## NHNH adsorbate on W(110)
rev-vdW-DF2 results
shortest bond from adsorbate N to surface W: 2.11 Å
N-H bond length within the adsorbate: 1.03 Å
N-N bond length within the adsorbate: 1.49 Å